Calculated properties

## BrSbTe (P3m1), S on the Te site, substitution level 1/9
rVV10 results
theoretical largest energy gap near the Fermi level: 0.644 eV
theoretical energy separation between the highest filled and lowest empty states: 0.644 eV